Calculated properties

| crystal | space group | system | theory | remark | E_vac − E_CBM [eV] | experiment |
|---|---|---|---|---|---|---|
| Sb3GaSe4Te2 | - | nanosheet | PBE+D3(BJ) | doubtful | 4.63 | - |
| Hg2Zn3S4Se | R3m | (11-20) surface, 4.0 Å film | PBEsol+D3 | - | 3.58 | - |
| (11-20) TiLa2MgO6 surface | R-3 | d_slab = 11.1 Å | PBEsol | - | 2.87 | - |
| Cs2KRbS6 | Cm | (010) surface, 11.4 Å film | LDA | - | 3.34 | - |
| (11-20) Al2NP surface | P3m1 | d_slab = 6.9 Å | PW91 | - | 3.64 | - |
| In2SeS | P3m1 | sheet, 2 layers | optB88-vdW | - | 4.82 | - |
| (0001) α-quartz silicon dioxide surface | P3121 | d_slab = 5.5 Å | HSE06@PBE | - | 4.36 | SiO2 (amorphous): electron affinity = 0.9 eV (300 K, approximate) |
| (10-10) hexagonal diamond elemental silicon surface | P63/mmc | 16.6 Å thick hydrogen-passivated film | HSEsol | - | 3.66 | - |
| (11-20) ZnGaScO4 surface | R3m | d_slab = 4.9 Å | PBEsol | - | 3.30 | - |
| BeSiCS | - | nanosheet | PBE+D3(BJ) | doubtful | 4.09 | - |
| (11-20) yttrium orthocobaltite surface | R-3c | d_slab = 10.6 Å | PBE | - | 4.80 | - |
| CdZnSe2 | R3m | (11-20) surface, 4.2 Å film | PBE | - | 3.73 | - |